First-principles data

| compound | symmetry | system | functional | remark | result |
|---|---|---|---|---|---|
| Sc4S3 | Cmmm | Te substituting for S (site 1 of 2), 1 in 12 | r2SCAN | - | electronic density of states near the Fermi level (within about 0.4 eV) 0.559 states/eV per atom |
| Ir2Rh(101) | P4/mmm, no. 123 | 10.5 Å thin film | PBEsol | - | surface energy γ 3.00 J/m^2 |
| ScPtNiGa | P-6m2 | (11-20) surface, 4.1 Å film | BEEF-vdW | - | electronic density of states near the Fermi level (within about 0.2 eV) 0.627 states/eV per atom |
| BaRu2O6 | Pbam, no. 55 | - | HSE06 | - | electronic density of states near the Fermi level (within about 0.4 eV) 0.484 states/eV per atom |
| MnAu3(0001) | P63/mmc, no. 194 | 9.4 Å thin film | PBEsol | not the ground state | average nearest-neighbour interatomic distance 2.800 Å; film thickness (nucleus to nucleus) 7.110 Å; shortest interatomic distance 2.777 Å |
| ScGa2AlO6 | C2/c | (001) surface, 5.2 Å film | r²SCAN+rVV10 | - | ionization energy 7.31 eV |
| NbW4(110) | C2/m, no. 12 | 8.5 Å thin film | PBEsol | - | WF 4.51 eV |
| Zr2Sn | Pnma | neutral Zr interstitial, 24-atom cell | HSE12s | - | electronic density of states near the Fermi level (within about 0.4 eV) 0.625 states/eV per atom |
| Co2NiCuAl4 | P4mm, no. 99 | Mn-on-Co substitution (Mn_Co) (site 2 of 2), 1 in every 8 substituted | PBEsol | - | unit-cell edge length a 2.851 Å; unit-cell parameter c 11.62 Å; ⟨d_NN⟩ (dopant site, 8-fold coordination) 2.438 Å; ΔV_atom/V_atom 0.405 % |
| Y5Ru4Ga(101) | P4/mmm, no. 123 | 13.3 Å thin film | PBEsol | - | surface energy γ 1.84 J/m^2 |
| Cu3AsS4 | P-43m | Ge substituting for As, 1 in 4 | PBEsol | - | ΔE_sub -1.09 eV |
| Pd8AuIn2 | C2/m | (001) surface, 18.1 Å film | HSE06 | - | WF 4.45 eV |